Simulation summary

compound; system; method; remark; reaction energy of the ligand's uptake [eV]
(111) surface of SrF2; reaction Sr* + F* + H2(g) → SrH* + HF(g) at a top Sr atom (originally bonded to 7 F), 1.29 nm² supercell; RPBE//r2SCAN+rVV10; not checked against measurements; 2.30